Simulation summary

LC-ωPBE-D3(BJ)/SMD//B3LYP-D4 gives Si–N bond cleavage by HF together with H₃O⁺ in the silicon nitride cluster model Si(OH)₃-NHSiF₃ in aqueous solution (3 further explicit waters, etchant at 1 mol/L, its parts already together, associative path) (remark: this method missed its lab check; in ωB97M-V/SMD it lies below a neighboring minimum, so is no barrier from that side) a free energy of the hydrogen-transfer transition state TS2 with respect to the isolated reactants at 25 °C of 33.5 kJ/mol.
RPBE//r2SCAN+rVV10 predicts that the reaction H(g) + H* → H2(g) (abstraction by a radical) at a surface N adatom on H-passivated GaN(0001) (2×2) surface with N adatoms (1.05 nm² cell) (remark: not checked against measurements) has a binding energy before reaction (negative if bound) of 0.05 eV, a reaction energy from separated reactants to separated products of 0.08 eV, a pre-desorption reaction energy, from separated reactants to adsorbed products of 0.08 eV and a ΔE_des of the gaseous product of -0.01 eV.
optB86b-vdW on r2SCAN geometries predicts that vacancy-mediated migration of Ru in Nb₂N [P-31m, #162] (on Nb's site, paired with a vacancy of Nb, rich limits set by the pure elements or spontaneous vacancies, ignoring other compounds) (remark: the same calculation in r2SCAN missed its lab check; a structure wasn't relaxed in its final electronic state; diffusion in real samples may be far faster) has an activation energy for diffusion including vacancy formation in the niobium-rich limit of 5.57 eV and an activation energy for diffusion including vacancy formation in the nitrogen-rich limit of 3.99 eV.
transition-state theory on optB88-vdW//r2SCAN+rVV10 gives methoxo(methyl)bis(methylcyclopentadienyl)hafnium adsorbed on a full inhibitor layer of acetic acid (bound by AcOH + OH* → C2H3O2* + H2O; 6.7 per nm²) on amorphous HfO₂ with 6.7×10¹⁴ OH/cm² (1.19 nm² cell) (remark: not checked against measurements; one patch of a glass that a learned potential made; with estimated vibrations) an activation energy of non-dissociative desorption at 250 °C (Arrhenius) of 1.04 eV, a log10 of the molecular desorption rate constant in s⁻¹ at 150 °C of 6.4, a log10 of the molecular desorption rate constant in s⁻¹ at 250 °C of 8.8 and a log10 of the molecular desorption rate constant in s⁻¹ at 350 °C of 10.4.